DFT results

Within r2SCAN, Ca₃In₂Ga (space group No. 164) is found to have a states at the Fermi level of 0.42 per eV per atom.
Within r2SCAN, ScNiZn₂ (space group No. 216) is found to have an electrons per atom (filled shells, Sc 3d) of 2.4, a band centre from the Fermi level (filled shells, Sc 3d) of -2.04 eV, an electrons per atom (filled shells, Ni 3d) of 9.0, a band centre from the Fermi level (filled shells, Ni 3d) of -1.68 eV, an electrons per atom (filled shells, Zn 3d) of 9.9 and a band centre from the Fermi level (filled shells, Zn 3d) of -7.47 eV.
Cu2Au2Ga (space group C2/c) was studied in r2SCAN, where its states at the Fermi level per eV per atom of its element (Cu 3d) equals 0.093, its states at the Fermi level per eV per atom of its element (Au 5d) equals 0.081, its states at the Fermi level per eV per atom of its element (Ga 4s) equals 0.11 and its states at the Fermi level per eV per atom of its element (Ga 4p) equals 0.39.
C₁₀H₁₃NOS (space group No. 2) was studied in r2SCAN+rVV10, where its bulk modulus equals 11 GPa.
Within r2SCAN, Cs3RbTe2O8 (space group P-3m1) is found to have a hole mass (in the ab plane) of 22 m_e and a hole mass (along c) of 11 m_e.
Within HSE06, PrCdSbO (space group No. 129) (remark: 4f levels left out) is found to have a calculated band gap of 1.22 eV.
Within r2SCAN, Mn₄Rh₂As₃ (space group No. 38) is found to have a resistivity times mean free path along worst axis of 58.9 ×10⁻¹⁶ Ω m² and a spin polarisation of current of 12 %.
Mg₆ZrO₈ (space group No. 225) was studied in r2SCAN, where its elastic constant (C11) equals 228 GPa, its elastic constant (C12) equals 90.8 GPa and its elastic constant (C44) equals 124 GPa.
Ba₆RhF (space group No. 12) was studied in r2SCAN+rVV10, where its mean Bader basin volume (Ba) equals 49.8 Å³, its mean Bader basin volume (Rh) equals 45.7 Å³ and its mean Bader basin volume (F) equals 17.8 Å³.
Within HSE06, C12H9ClN4OS (space group P-1) is found to have a calculated least direct gap of 3.13 eV and a calculated band gap with spin-orbit coupling of 3.10 eV.
Within r2SCAN, SrCaAu₂Zn₂ (space group No. 164) is found to have a permittivity at 633 nm (ε1) of -9.5 and a permittivity at 633 nm (ε2) of 13.
Within r2SCAN, Rb2Li2HfS4 (space group C2/m) is found to have a mean Bader basin volume (Rb) of 27.0 Å³, a mean Bader basin volume (Li) of 3.3 Å³, a mean Bader basin volume (Hf) of 12.7 Å³ and a mean Bader basin volume (S) of 32.6 Å³.